Formula	Symmetry	Method	Result	experimental value
LaMnGa3	I-4m2	DFT (r2SCAN)	volume-normalized absorption cross section of a small nanosphere in water (400–700 nm) 13 μm²/μm³; volume-normalized absorption cross section of a small nanosphere in water (700–1350 nm) 4.5 μm²/μm³	-
BaCu2F7	C2/c	DFT (r2SCAN)	log-log slope of magnetic moment versus volume 0.00; bulk modulus B 72.3 GPa	-
Li3BiZn2O6	C2/m	DFT (r2SCAN)	absolute value of the nuclear quadrupole coupling constant of zinc 3.25 MHz; frequency of the uppermost Zn NQR line 0.947 MHz	-
Mg2Ga2Te2S3	P-3m1	r2SCAN+rVV10 shifted to the HSE06 gap	index of refraction at 589 nm for light polarized perpendicular to the c-axis 2.75; RI at 589 nm (along c) 2.67	-
MgZn2O3	P-3m1	r2SCAN shifted to the HSE06 gap	long-wavelength index of refraction 1.92; high-frequency dielectric constant 3.70; refractive index at a wavelength of 589 nm 1.96; long-wavelength birefringence 0.002; birefringence at 589 nm 0.002; Abbe value 39	-
Y3RuPt2InSn2	Amm2	DFT (r2SCAN)	calculated band gap 0.00 eV	-
Ca6N2Se3	R-3c	DFT (r2SCAN)	electron effective mass mn* (density of states) 0.31 m0; effective density of states in the conduction band at 300 K 4.3e+18 cm⁻³; energy difference between the first and second conduction bands 0.21 eV; mh 0.86 m0; valence-band density-of-states effective mass 1.1 m0; NV (300 K) 2.7e+19 cm⁻³	-
Ba2ZrS4	P21/m	r2SCAN+rVV10	volume per atom 30.0 Å³/atom	-
uranium monobismuthide	R-3m	r2SCAN+rVV10	ρλ figure of merit along the worst transport axis 88.9 ×10⁻¹⁶ Ω m²; transport spin polarisation -10 %	-
Ba2ZnH6	Fm-3m	r2SCAN + SOC	spin splitting of the valence band 0.00 meV; valence-band spin-splitting strength αv 0.00 eV Å; CB spin splitting 0.00 meV; spin-splitting strength α in the conduction band 0.00 eV Å	-
La2ScTiO6	P21/c	r2SCAN+U shifted to the HSE06 gap	calculated blueshift of the absorption onset from the bandgap 0.24 eV; direct absorption edge (α = 10 μm⁻¹) 3.35 eV; linear absorption coefficient (direct transitions, 589 nm) 0.00 per μm; maximum theoretical PV efficiency for a 0.5-micrometer-thick absorber (direct absorption only) 12.6 %	-
TiTa3Mo2	P4/mmm	DFT (r2SCAN)	bandwidth of hyperbolic dispersion 0.00 eV; mean imaginary dielectric constant ε₂ due to interband transitions at wavelengths of 800 to 2500 nm 46	-
CaRh2PdB	P4/mmm	DFT (r2SCAN)	volume magnetization μ0M 0.082 T; spin polarization at EF -51 %	-
Ti5Sn3Si	P63/mcm	DFT (r2SCAN)	mean imaginary dielectric constant ε₂ due to interband transitions at wavelengths of 800 to 2500 nm 30	-
CsRbS2	Pnma	r2SCAN+rVV10	electron effective mass 0.67 m0	-
h-LuFeO3	P63cm	r2SCAN+U	magnetic moment 0.00 μB/atom	LuFeO3 (orthoferrite, Pnma): saturation moment per atom = 0.0108 μB (in a saturating field, weak ferromagnetic moment of canted antiferromagnet)